When Ba2EuV2O8 (space group R-3m) is calculated with DFT-r2SCAN, the E(VB) − E(VB−1) in the spin channel of the valence-band maximum is 0.00 eV. When SrMn3As3O12 (space group Imma, #74) is calculated with r²SCAN+U, the E(VB) − E(VB−1) in the spin channel of the valence-band maximum is 0.00 eV. We ran r²SCAN+rVV10 on OsCu2KBr8 (space group P-1, #2) and found that its E(VB) − E(VB−1) in the spin channel of the valence-band maximum is 0.13 eV. We ran r²SCAN+U on Mg30NiCoO32 (space group P4/mmm) and found that its E(VB) − E(VB−1) in the spin channel of the valence-band maximum is 0.00 eV and its E_VBM − E_VBM(opposite spin) is 0.07 eV.